[PW6B95-D3(BJ)//ωB97X-D3(BJ)] the reactant complex of the gas-phase protolysis Ta(CH3)3(OH)Cl + H2O → Ta(CH3)3(OH)2 + HCl, singlet (remark: not checked against measurements): enthalpy at 298 K relative to the separated reactants = -20.7 kJ/mol
[PBE0-D3(BJ)//ωB97X-D3(BJ)] pre-reactive complex for the protonolysis reaction Ta(CH3)2(NH2)Cl2 + NH3 → Ta(CH3)(NH2)2Cl2 + CH4 in the gas phase, singlet (remark: not checked against measurements): enthalpy at 298 K relative to the separated reactants = -62.8 kJ/mol
[ωB97M-V//ωB97X-D3(BJ)] reactant complex of the gas-phase ligand exchange Co(tmeda)Cl2 + SiH2I2 → Co(tmeda)ClI + SiH2ClI, quartet; tmeda: tetramethylethylenediamine (remark: not checked against measurements): enthalpy at 298 K relative to the separated reactants = -27.2 kJ/mol
[PW6B95-D3(BJ)//ωB97X-D3(BJ)] pre-reactive complex for the protonolysis reaction Rh(CH2CHCH2)(CO)2 + PH3 → Rh(PH2)(CO)2 + CH3CHCH2 in the gas phase, singlet (remark: not checked against measurements): enthalpy at 298 K relative to the separated reactants = -31.1 kJ/mol
[PW6B95-D3(BJ)//ωB97X-D3(BJ)] precursor complex in the gas-phase ligand metathesis of WH2Br3 with SiH4 giving WH3Br2 and SiH3Br, doublet (remark: not checked against measurements; strong spin-orbit coupling is left out): enthalpy at 298 K relative to the separated reactants = -19.7 kJ/mol
[PBE0-D3(BJ)//ωB97X-D3(BJ)] intermediate in the formation of Ta(NH2)2Br3 and HBr from Ta(NH2)Br4 and NH3 by vapor-phase protonolysis, singlet, whose only reacting bonds are the old H-N and the new Ta-N (remark: not checked against measurements): enthalpy at 298 K relative to the separated reactants = 4.9 kJ/mol
[PBE0-D3(BJ)//ωB97X-D3(BJ)] complex between the products NbBrF4 and HF of the gas-phase NbF5 + HBr protolysis, singlet (remark: not checked against measurements): enthalpy at 298 K relative to the separated reactants = 1.0 kJ/mol
[PW6B95-D3(BJ)//ωB97X-D3(BJ)] reactant complex of the gas-phase protolysis Pt(CH3)2(cod) + H2O2 → Pt(CH3)(OOH)(cod) + CH4, singlet; cod: 1,5-cyclooctadiene (remark: not checked against measurements): enthalpy at 298 K relative to the separated reactants = -27.8 kJ/mol
[r2SCAN-D4//ωB97X-D3(BJ)] precursor complex in the gas-phase ligand metathesis of TiH2Br2 with AlH3 giving TiH3Br and AlH2Br, singlet (remark: not checked against measurements): enthalpy at 298 K relative to the separated reactants = -170.2 kJ/mol
[PBE0-D3(BJ)//ωB97X-D3(BJ)] pre-reactive complex for the protonolysis reaction Si(CH3)4 + HI → SiI(CH3)3 + CH4 in the gas phase, singlet (remark: not checked against measurements): enthalpy at 298 K relative to the separated reactants = -3.7 kJ/mol
[PW6B95-D3(BJ)//ωB97X-D3(BJ)] reaction intermediate of WBr5 + TiCl4 → WBr4Cl + TiBrCl3 (ligand exchange, gas phase), doublet, with both the old and the new bonds (remark: not checked against measurements; strong spin-orbit coupling is left out): enthalpy at 298 K relative to the separated reactants = -44.1 kJ/mol
[PBE0-D3(BJ)//ωB97X-D3(BJ)] gas-phase WO(C2H5)F3 + Zn(C2H5)2 ligand-exchange product complex before dissociation into WO(C2H5)2F2 and Zn(C2H5)F, singlet (remark: not checked against measurements): enthalpy at 298 K relative to the separated reactants = -60.7 kJ/mol
[PBE0-D3(BJ)//ωB97X-D3(BJ)] the reactant complex of the gas-phase ligand exchange ReCl5 + Zn(C2H5)2 → Re(C2H5)Cl4 + Zn(C2H5)Cl, triplet (remark: not checked against measurements; strong spin-orbit coupling is left out): enthalpy at 298 K relative to the separated reactants = -24.2 kJ/mol
[r2SCAN-D4//ωB97X-D3(BJ)] reactant complex of the gas-phase abstraction Ni(Me-amd)2 + OH → Ni(CH3NC(CH2)NCH3)(Me-amd) + H2O, doublet; Me-amd: N,N'-dimethylacetamidinate (remark: not checked against measurements): enthalpy at 298 K relative to the separated reactants = -198.1 kJ/mol
[PW6B95-D3(BJ)//ωB97X-D3(BJ)] an intermediate of the gas-phase ligand exchange ReF6 + TiCl4 → ReClF5 + TiCl3F, doublet, with both the old and the new bonds (remark: not checked against measurements; strong spin-orbit coupling is left out): enthalpy at 298 K relative to the separated reactants = 37.0 kJ/mol
[PW6B95-D3(BJ)//ωB97X-D3(BJ)] reactant complex (RC) for the abstraction Al(CH3)2Cl(g) + O(g) → Al(CH2)(CH3)Cl(g) + OH(g), triplet (remark: not checked against measurements): enthalpy at 298 K relative to the separated reactants = -151.7 kJ/mol